Calculated properties

When Zn2NBr in Pnma is calculated with DFT-r2SCAN, the E(VB) − E(VB−1) is 0.00 eV. We ran DFT-r2SCAN on CaCuScSe3 in Cmcm and found that its E(VB) − E(VB−1) is 0.00 eV. When LiAg2RhBr6 in R3, #146 is calculated with r2SCAN+rVV10, the E(VB) − E(VB−1) is 0.00 eV. We ran r2SCAN+rVV10 on TlInBrCl in R3m, #160 and found that its E(VB) − E(VB−1) is 2.06 eV. We ran DFT-r2SCAN on Li2PbCl4 in I-42d and found that its E(VB) − E(VB−1) is 0.00 eV. When Be2TeSe in P-4m2, #115 is calculated with DFT-r2SCAN, the E(VB) − E(VB−1) is 0.00 eV. When In2GeSe in I-42d, #122 is calculated with r2SCAN+rVV10, the E(VB) − E(VB−1) is 0.00 eV. When Na2Pb3Te4 in C2/m is calculated with r2SCAN+rVV10, the E(VB) − E(VB−1) is 0.02 eV. When Na2BaSr2Sn2 in R-3m, #166 is calculated with DFT-r2SCAN, the E(VB) − E(VB−1) is 0.00 eV. When HfZr2Ni4Bi2Sb2 in I-42m is calculated with DFT-r2SCAN, the E(VB) − E(VB−1) is 0.27 eV. When Sr3PoSe2 in P-3m1, #164 is calculated with r2SCAN+rVV10, the E(VB) − E(VB−1) is 0.00 eV. When C38H30Cl2O2P2Ru in P-1, #2 is calculated with r2SCAN+rVV10, the E(VB) − E(VB−1) is 0.41 eV. When Cs2ThBr4F2 in C2/m is calculated with r2SCAN+rVV10, the E(VB) − E(VB−1) is 0.15 eV. When ZrNbO4 in C2/m, #12 is calculated with DFT-r2SCAN, the E(VB) − E(VB−1) is 2.94 eV. When CsCaI2Cl in P4/mmm, #123 is calculated with r2SCAN+rVV10, the E(VB) − E(VB−1) is 0.22 eV. When NaInThCl6 in P-31c, #163 is calculated with r2SCAN+rVV10, the E(VB) − E(VB−1) is 0.34 eV. We ran r2SCAN+rVV10 on Tl2PdICl3 in Amm2 and found that its E(VB) − E(VB−1) is 0.11 eV. We ran DFT-r2SCAN on LiScCoSb in F-43m, #216 and found that its E(VB) − E(VB−1) is 0.24 eV. We ran r2SCAN+rVV10 on C12H8Ag2N8O6 in C2/c, #15 and found that its E(VB) − E(VB−1) is 0.00 eV. When C12H16CaK2N12O16 in C2/m, #12 is calculated with r2SCAN+rVV10, the E(VB) − E(VB−1) is 0.00 eV. When BiAl(BO3)2 in C2, #5 is calculated with DFT-r2SCAN, the E(VB) − E(VB−1) is 0.29 eV. When Rb2Nb3O5Cl7 in C2/c, #15 is calculated with DFT-r2SCAN, the E(VB) − E(VB−1) is 0.00 eV. We ran r2SCAN+rVV10 on LuH2Br in R-3m and found that its E(VB) − E(VB−1) is 1.77 eV. When C7H6N4S in P-1 is calculated with r2SCAN+rVV10, the E(VB) − E(VB−1) is 0.03 eV. When BiRhS in P2_13, #198 is calculated with DFT-r2SCAN, the E(VB) − E(VB−1) is 0.27 eV. When KTlCaCl6 in P-31c, #163 is calculated with r2SCAN+rVV10, the E(VB) − E(VB−1) is 0.00 eV. We ran DFT-r2SCAN on Na2DyIO6 in P21/c and found that its E(VB) − E(VB−1) is 0.00 eV. When Na3IBr2 in Immm, #71 is calculated with r2SCAN+rVV10, the E(VB) − E(VB−1) is 0.29 eV. We ran r2SCAN+rVV10 on C10H8Cl2N2S2Sn in C2/c and found that its E(VB) − E(VB−1) is 0.00 eV. When C10H8N4 in P-1, #2 is calculated with r2SCAN+rVV10, the E(VB) − E(VB−1) is 0.07 eV. When CdIn2TiO6 in R3, #146 is calculated with DFT-r2SCAN, the E(VB) − E(VB−1) is 0.00 eV. We ran DFT-r2SCAN on Hf3Ni4Sb4 in I-42m, #121 and found that its E(VB) − E(VB−1) is 0.00 eV.